| formula | space group | case | theory | result |
|---|---|---|---|---|
| AlCo$_2$Ge | Fm$\bar{3}$m | neutral antisite Al on the Co sublattice, 32 atoms per supercell | HSE06 | density of states N(E) averaged over approximately E$_F$ ± 0.4 eV 0.172 states/eV per atom; spin polarisation in the vicinity of the Fermi level 7.13 %; max. atomic spin moment m$_s$ 1.223 μB |
| Pd$_3$ScCa$_2$ | - | (101) slab, roughly 10 angstroms thick, using the ordered phase's crystallographic axes, outermost calcium atoms replaced by lithium | MVS | E$_{vac}$ − E$_F$ 3.56 eV |